Simulation summary

Calculations on Ba₂Au₃ (10-11) (R-3m, no. 166) (12.2 Å thin film) with WC yield a calculated band gap of 0.00 eV.

With HLE16, we obtain for MgHg₂ZnTe₄ (R3m, no. 160) a calculated Eg^dir of 0.628 eV.

With ωB97X, we obtain for BaSc₂O₄ (Cmcm, no. 63) a calculated max. energy gap near EF of 9.311 eV and a calculated electronic gap between occupied and empty levels of 9.311 eV.

With HSE06, we obtain for Pb₃Sn₂HgSe₆ (P-1, no. 2) a density of electronic states g(E) within roughly 0.4 eV on either side of the Fermi level of 0.082 states/eV per atom.

With PBEsol, we obtain for Ir substituting for Ti in BaTiO3 (Amm2) (1 in 6) a substitution energy E_sub of 7.46 eV.

Calculations on MgScNi (101) (P4/mmm, no. 123) (9.1 Å thin film) with PBEsol yield an electron work function of 3.61 eV.

With PBEsol, we obtain for Ga substituting for Al (Ga_Al) in a sheet of AlAsSiS (1 out of 12) a substitution energy E_sub of 0.43 eV.

With r2SCAN, we obtain for a neutral Br vacancy (V_Br) in Bi₃O₄Br (P4/mmm, no. 123) (32-atom simulation cell) a mean outward relaxation of the nearest neighbours around the defect of 0.007 Å and a maximum atomic displacement in the host lattice of 0.029 Å.

With PBEsol, we obtain for a neutral Si vacancy (V_Si) in Ag₂SiTe₃ (P2₁/c, no. 14) (24-atom simulation cell) a mean outward relaxation of the nearest neighbours around the defect of -0.275 Å and a maximum atomic displacement in the host lattice of 0.987 Å.

Calculations on a neutral Se vacancy (site 2 of 5) in Cd3Zn3SSe5 (P1) (24-atom cell, from the pure elements) with r2SCAN yield an E_f of 3.16 eV.

With LDA, we obtain for LaRu₂GeSi (100) (I4mm, no. 107) (8.5 Å thin film) a density of electronic states g(E) within roughly 0.2 eV on either side of the Fermi level of 0.821 states/eV per atom.

With r2SCAN, we obtain for Pu2ZnPd3 (R-3m) a magnetization M of 1.95 μ_B/atom.